Simulation summary

| Formula | Space group | Case | Theory | Remark | Result |
|---|---|---|---|---|---|
| CuC2N3 | Cmcm | +1% biaxial strain in the (001) plane | rVV10 | - | volume 13.7 Å³/atom |
| Zr2Pt2GeSn | R3m | at the lattice parameters of Ti2Pt2GeSn | WC | - | theoretical Eg (direct) 1.479 eV |
| In3P2As | P-4m2 | - | DFT (PBEsol) | without LO-TO splitting | highest-frequency Γ mode without LO–TO splitting 320 cm-1 |
| Cr2MoSi | Ama2 | - | DFT (r2SCAN) | - | electronic density of states near the Fermi level (within about 0.4 eV) 0.630 states/eV per atom; highest Γ-point phonon frequency of the simulation cell 406.4 cm-1 |